First-principles data

formula & space group & case & theory & remark & result \\
\hline
AsNaTe$_{2}$ & R3m & - & PBEsol & - & elastic Debye temperature θ$_{D}$ 194.8 K \\
NbMo$_{6}$ intermetallic & R$\bar{3}$m & - & GAM & - & volume 16.0 Å3/atom \\
GeN$_{8}$Sn$_{3}$Zn$_{4}$ & P1 & - & HSE06 & - & average distance d$_{avg}$ from Sn to the 4 nearest atoms 2.052 Å \\
W$_{2}$MnCr$_{3}$ intermetallic & Amm2 & - & HSE06 & - & volume 12.7 Å3/atom \\
AsNY$_{2}$ & P4/mmm & P = 5 GPa & r²SCAN & - & volume 19.2 Å3/atom \\
Sr$_{3}$MgAg$_{2}$ intermetallic & P4/mmm & - & AM05 & - & average DOS within approximately ±0.4 eV of the Fermi level 0.787 states/eV per atom \\
zirconium vanadium bromide (ZrVBr$_{6}$) & P$\bar{3}$1m & - & HSE06+D3(BJ) & - & volume 28.8 Å3/atom \\
MgZnSe2 & R-3m & +1% biaxial strain in the (0001) plane & TASK & - & calculated smallest direct gap 2.142 eV \\
Cd$_{2}$CsKPo$_{2}$S & Cm & - & LDA & - & bulk modulus 20 GPa \\
BaSrCl4 & R-3m & - & r²SCAN & doubtful & electron band mass 0.92 mₑ \\
Sc3Rh3Ge2Si & P-62m & - & LDA & doubtful: it includes the strain energy of another functional's geometry & heat of formation -1.11 eV/atom \\
Ti5Mo & P4/mmm & - & r²SCAN & - & ρ 5.498 g/cm^3; average nearest-neighbour interatomic distance 2.767 Å; lattice parameter a 3.146 Å; cell parameter along the c axis 10.23 Å; average distance from the Ti site to the atoms in its nearest-neighbour shell 2.916 Å \\
Al$_{3}$Hf$_{2}$Ir$_{3}$Mg$_{3}$Zr & Imm2 & - & PET-OMAD-S (machine-learned potential) & - & heat of formation -0.57 eV/atom \\
VNi$_{5}$ intermetallic & P4/mmm & - & PBEsol & - & net magnetization 0.34 μ_B/atom \\
lithium lutetium niobium oxide (LiLu$_{2}$NbO$_{6}$) & R3 & - & r2SCAN+D3(BJ)-ATM & doubtful: it includes the strain energy of another functional's geometry & heat of formation -3.33 eV/atom \\
chalcopyrite As$_{2}$BeSi & I$\bar{4}$2d & - & HSEsol & - & calculated E$_{g}$ 1.60 eV \\